Calculated properties

clean Ir(111), ordered monolayer of the carboxylic acid C12H22O2 (R-COOH → RCOO* + ½ H2, R = undec-10-enyl), 3.93 molecules per nm², 1 per cell by BEEF-vdW on rev-vdW-DF2 geometries (remark: not checked against measurements) -> substrate work function before coating 5.71 eV